[r2SCAN+rVV10] rock salt-type Al₀.₆₇Sc₀.₃₃N:La (2.08% of cations), relaxed lattice parameters and positions (zero stress), one Al₃₁Sc₁₆LaN₄₈ SQS, no configurational averaging (remark: this method missed its lab check): energy difference from the wurtzite phase, E − E_wurtzite = 158.8 meV per formula unit
[rev-vdW-DF2] adsorbed CH₃C(CH₂)NC on NiSi(111) (mixed Ni/Si termination, 13.0 Si/nm² preadsorbed), slab area 1.16 × 10⁻¹⁴ cm² per cell (remark: the surface itself rearranges): Bader net charge Q_ads = -2.46 e, adsorption-induced work function shift Δφ = -0.26 eV, top harmonic vibrational frequency of the adsorbed species = 3047 cm-1
[LAK on r2SCAN geometries] amorphous InGaZnO4, In atom (neighbours O at 2.10, 2.11, 2.13, 2.17 and 2.21 Å; nearest metal Zn at 3.16 Å; 5.15 Å from the defect) at an O vacancy holding one H (charge 0; as H on metal; the missing O was bonded to 1 In, 1 Ga and 1 Zn; nearest metals In at 1.9 Å, Zn at 2.0 Å, Ga at 2.3 Å, In at 2.8 Å and In at 3.5 Å) (remark: not checked against measurements; a learned potential made the glass; it may ionize in a larger cell; the isotropic part lacks core polarization; this form is never the stable one in HSE06): a_iso(¹¹⁵In) = 168 MHz, A_min(¹¹⁵In) (hyperfine principal value of smallest magnitude) = 166 MHz, ¹¹⁵In HFCC (intermediate-magnitude principal component) = 166 MHz, largest-magnitude eigenvalue of the In-115 hyperfine matrix = 172 MHz
[DFT (r2SCAN)] monoclinic (P21/c) HfO2 with Gd on 6.25% of the cation sites, Si on 3.12% of the cation sites and compensating vacancies on 1.56% of the O sites, stress-free, one quasi-random Hf29Gd2SiO63 cell: mean strain-clamped static permittivity, electronic plus ionic = 17.8, lowest principal static dielectric constant at constant strain = 15.1, intermediate principal value of the clamped static dielectric tensor = 17.8, largest principal static dielectric constant at fixed strain = 20.4
[scalar-relativistic MP2] an isolated pair of neutral Sr and Bi atoms, lowest electronic state found, classical scattering by the repulsive part of the potential, by centre-of-mass energy (remark: not checked against measurements; less sure, as one determinant describes the pair poorly): transport cross section at 100 eV = 5.98 Å², transport cross section at 300 eV = 3.71 Å², transport cross section at 1000 eV = 2.08 Å², transport cross section at 3000 eV = 1.13 Å²
[HSE06 on r2SCAN geometries] indium gallium oxide (amorphous, 1 In per 1 Ga), In atom (bonded to 6 O at 2.09 to 2.39 Å), quenched structure 3, no defects (remark: such values missed their lab check, which had only other elements; a learned potential made the glass): ¹¹⁵In quadrupolar coupling constant C_Q = -163 MHz
[PBEsol + transition-state theory with r2SCAN vibrations] orthorhombic YSi (Cmcm, No. 63), Si–vacancy pair on the Y sublattice (remark: the same calculation in r2SCAN missed its lab check on diffusion in compounds; a lower path may exist): log10 of the defect diffusion coefficient along the a axis in cm²/s at 300 °C = -16.6
[transition-state theory on r2SCAN+rVV10] α-cristobalite SiO₂(101) with 4.9 ≡Si-OH per nm² (one OH per surface Si bearing it), etch step (*NH)2(*O)SiF + HF(g) + H2O(g) → (*NH)(*O)SiF2···*NH2 + H2O(g) (HF adding across the Si-N back bond, with H2O as the proton's relay; NH in place of two of the site's O neighbours), periodic surface cell, 1.63 nm² in area (remark: this method missed its lab check on barriers): log10 k (k in s⁻¹) at 25 °C, starting from the adsorbed state = -2.2, log10 k (k in s⁻¹) at 250 °C, starting from the adsorbed state = 3.7, log10 k (k in s⁻¹) at 600 °C, starting from the adsorbed state = 6.8
[DFT (r2SCAN)] wurtzite ZnO (P63mc), interstitial N, charge 0, Cs symmetry, local vibrational mode: the 2nd highest of 3, an asymmetric Zn-N-Zn stretch (remark: its lab check passed, but had no case like this): harmonic wavenumber shift Δν for ¹⁵N-for-¹⁴N substitution at the defect's nitrogen atom = -20.9 cm-1
[transition-state theory on r2SCAN+rVV10] a single Pb adatom on monolayer MoS2 (remark: this method missed its lab check on barriers; the prefactor is assumed, and may be tenfold off; only a scale, as the barrier is under 3 kT): surface-diffusion hop rate per path, lowest-barrier direction, 400 °C = 8.9e+11 s⁻¹
[transition-state theory on HSE06-D3(BJ)//r2SCAN+rVV10] Cu₂O(100) with 5.6 bridging OH/nm² (model of native copper oxide), reaction Hf(NMe2)4 → Hf(NMe2)3* + NMe2* (Hf(NMe2)4 = tetrakis(dimethylamido)hafnium) at a full inhibitor layer of aniline (bound by aniline + OH* → C6H6N* + H2O; 4.2 per nm²), 1.43 nm² supercell, gas pressure 10 Pa (remark: not checked against measurements; from a constrained structure, not a true saddle; the final products' energy is unknown; with estimated vibrations): log10 of the site-normalized net reaction rate in s⁻¹ at 150 °C, with competing channels neglected = -68.1, log10 of the site-normalized net reaction rate in s⁻¹ at 250 °C, with competing channels neglected = -56.1, log10 of the site-normalized net reaction rate in s⁻¹ at 350 °C, with competing channels neglected = -48.0
[LAK + Landauer transport] substitutional Si on the Al site at the Σ7(321)[-111] symmetric tilt grain boundary in CsCl-type NiAl, solute coverage 1.09 atoms/nm² (remark: the same calculation in r2SCAN missed its lab check on pure metals' clean boundaries; may not be converged): excess specific resistance relative to the clean boundary = 0.031 fΩ m², specific resistance = 0.822 fΩ m², ⟨R⟩, average electron reflection probability = 46.1 %, Landauer conductance per unit area = 0.5613 ×10¹⁵ S/m²
[optB88-vdW//rev-vdW-DF2] MoOF₄* → MoOF₃* + F* on Mo(110) (remark: the same calculation in rev-vdW-DF2 missed its lab check; it probably has a faster way to split): E_a from the adsorbed reactant = 0.17 eV, energy of the activated complex relative to the reactant in the gas phase = -3.53 eV
[ωB97M-V//ωB97X-D3(BJ)] reactant complex of the gas-phase reaction Ru(C2H5)Cp(CO) + SiH3NHSiH3 → RuH(N(SiH3)2)(C2H5)Cp(CO), singlet; second reactant: a molecular model of an imide bridge; surface modeled: silicon nitride (remark: not checked against measurements): H_rel (298 K, separated reactants as zero) = -39.1 kJ mol⁻¹
[hybrid DFT (HSE06)] monoclinic ZrO2 (P21/c), Cd on Zr's site, in its lowest form at each charge (remark: not checked against measurements): lowest eigenvalue of the elastic dipole tensor in charge state -2, with the Fermi level at the VBM (positive for lattice expansion) = 3.9 eV, median eigenvalue of P_ij for q = -2 and E_F = E_v (positive = lattice expansion) = 9.3 eV, maximum eigenvalue of the elastic dipole tensor P_ij for q = -2 and E_F = E_VBM (positive = expansive) = 15.4 eV
[rev-vdW-DF2//r2SCAN+rVV10] a-HfO₂ with an OH site density of 6.7 sites/nm², reaction O-H* + Hf(OtBu)4 → O-Hf(OtBu)3* + tBuOH (Hf(OtBu)4 = tetrakis(tert-butoxo)hafnium) at a full inhibitor layer of bis(dimethylamino)dimethylsilane (bound by SiMe2(NMe2)2 + H* → SiC4H12N* + C2H7N; 1.7 per nm²), less one molecule per cell,, 1.19 nm² of surface per supercell (remark: not checked against measurements; crowded by its periodic images; one patch of a glass that a learned potential made): activation barrier from the adsorbed state = 0.58 eV
[transition-state theory on HSE06-D3(BJ)//r2SCAN+rVV10] a-Si₃N₄ with 4.3 NH₂/nm² and 4.3 NH/nm², reaction Mo(CO)6 → Mo(CO)5* + CO at a full inhibitor layer of benzotriazole (bound by benzotriazole + NH2* → C6H4N3* + NH3; 3.4 per nm²), less one molecule per cell,, 1.16 nm² supercell, gas pressure 10 Pa (remark: not checked against measurements; its edge-sharing tetrahedra may be unusually reactive; one patch of a glass that a learned potential made; the slab has a lower form; with estimated vibrations): base-10 logarithm of the unimolecular rate constant from the adsorbed state in s⁻¹ at 250 °C = -4.1
[r2SCAN-D4//PBE0-D3(BJ)] gas-phase reaction Mo(OiPr)6 + NH3 → Mo(NH2)(OiPr)5 + iPrOH (remark: not checked against measurements): molar enthalpy of reaction, Δ_rH_m, at 298 K = 58.4 kJ mol⁻¹
[DFT-PBEsol] single Cu adatom on N-covered Ru(0001) (θ_N = 0.25 ML) (remark: not checked against measurements; the added element's arrangement is assumed): ΔE_hop, easy direction = 0.153 eV
[DFT (LDA)] TiO₂ in the rutile structure with Al on 1 of the Ti sites and F on 1 of the O sites in 8 formula units, (110) film commensurately strained to a MoO₂ substrate, minimum-energy configuration among those examined, P1, ideal rutile axes ordered a ≤ b, single domain, 0 K, all strains held constant (remark: the same calculation in r2SCAN+rVV10 missed its lab check; the cell is polar, so this may be a frozen ferroelectric's response; undoped rutile TiO2 comes out much too soft): lowest eigenvalue of ε(0) = 44.0, middle eigenvalue of the static dielectric tensor = 46.5, static dielectric constant ε_s (largest principal component) = 79.6
[DFT (r2SCAN)] wurtzite Al₀.₇₅Sc₀.₂₅N with 16.7% Ga on the cation sublattice, (0001) film, equibiaxial strain -2%, one SQS realization, cell contents Al₂₈Sc₁₂Ga₈N₄₈ (remark: not checked against measurements): open-circuit longitudinal sound velocity along the c axis = 9.22 km s⁻¹
[DFT-PBEsol] 3-atom Sn cluster on the W(110) surface, best structure from the search, no reaction with the substrate (remark: the same calculation in r2SCAN+rVV10 missed its lab check): binding energy per atom relative to isolated adatoms (positive = bound) = 0.16 eV, adatom detachment energy (one atom, final state an isolated adatom) = 0.20 eV
[rev-vdW-DF2] 3-atom Cu nucleus on H-terminated Si(111) (1 H per top Si), best structure from the search, no reaction with the substrate (remark: the same calculation in r2SCAN+rVV10 missed its lab check; rests on an intact structure that is metastable against reacting with the surface): formation energy per atom relative to the bulk metal = 1.64 eV, cluster binding energy per atom with respect to atoms in vacuum (> 0 if bound) = 1.96 eV
[r2SCAN-D4//PBE0-D3(BJ)] the gas-phase reaction InMe2Cl + H2O → InMe2(OH) + HCl (remark: not checked against measurements): molar enthalpy of reaction, Δ_rH_m, at 298 K = 93.0 kJ mol⁻¹